Simulation summary

HSE06 run on Pb4O3I2 in C222, orthorhombic finished: theoretical electronic band gap = 1.4 eV
HSE06 run on La17Sc15O48 in P-1 finished: theoretical electronic band gap = 5.6 eV
HSE06 run on GaZnTeCl3 in C2/m, monoclinic finished: theoretical electronic band gap = 3.1 eV
HSE06 run on RbIBr2 in Pnma, orthorhombic finished: theoretical electronic band gap = 3.0 eV
HSE06 run on MoHgO4 in C2/c, monoclinic finished: theoretical electronic band gap = 3.8 eV
HSE06 run on GaPN2 in Cc, monoclinic finished: theoretical electronic band gap = 3.0 eV
HSE06 run on Cu2Ca4P3I in P-3m1, trigonal finished: theoretical electronic band gap = 1.0 eV
HSE06 run on GeBrCl in Pnma finished: theoretical electronic band gap = 3.2 eV
r2SCAN+rVV10 run on S3O8 in P1, triclinic finished: theoretical electronic band gap = 5.1 eV
HSE06 run on SrLi4As2 in R-3m, rhombohedral finished: theoretical electronic band gap = 1.5 eV
r²SCAN run on YBO3 in R-3c, rhombohedral finished: theoretical electronic band gap = 5.8 eV
HSE06 run on InCuTe2 in I-42d, tetragonal finished: theoretical electronic band gap = 1.0 eV; vs observed: band gap = 0.95 eV (chalcopyrite, 298 K)
HSE06 run on ZnN6 in I-42d, tetragonal finished: theoretical electronic band gap = 5.2 eV
DD-RSH-CAM with spin-orbit coupling run on thenardite-type Cd2SiO4 finished: theoretical electronic band gap = 4.7 eV
r²SCAN run on Hg2Zn2S3O12 in P1, triclinic finished: theoretical electronic band gap = 3.5 eV
HSE06 run on CsCuZrSe3 in Cmcm finished: theoretical electronic band gap = 1.0 eV